First-principles data

PbBi2Se4 (Pnma) was studied in r²SCAN+rVV10, where its net moment equals 0.0 μB per atom. Sr3PbO4 (#160) was studied in r²SCAN, where its density-of-states mass of the electrons equals 2.215 mₑ, its electron mass in the lightest direction equals 0.816 mₑ, its electron mass in the heaviest direction equals 1.251 mₑ, its electrons' distance to the next band at their edge equals 0.04 eV, its density-of-states mass of the holes equals 0.358 mₑ and its hole mass in the lightest direction equals 0.342 mₑ. Within r²SCAN+rVV10, Tl4SrV2O8 (#58) is found to have a net moment of 0.0 μB per atom. Sc3AlCl3 (#221) was studied in r²SCAN+rVV10, where its density equals 2.96 g/cm³, its energy above competing phases equals 131 meV/atom, its cohesive energy equals 4.39 eV/atom and its states at Fermi level equals 0.19 per eV per atom. Within r²SCAN+rVV10, averaged at 300 K, HfOS (#129) is found to have a mean hole mass of 0.65 mₑ. tetragonal zircon BiVO4 (#141) was studied in r²SCAN, where its hole mass in the heaviest direction equals 1.90 mₑ, its holes' distance to the next band at their edge equals 0.89 eV, its electrons' least distance to the next band, among the states near their edge equals 0.34 eV, its holes' least distance to the next band, among the states near their edge equals 0.69 eV, its distance from the electrons' edge to the other spin's equals 0.00 eV and its distance from the holes' edge to the other spin's equals 0.00 eV. Na4BN2(N3) (P2/m) was studied in r²SCAN, where its volume equals 13 Å³ per atom. Within r²SCAN, ScNiP (#216) is found to have a net moment of 0.0 μB per atom.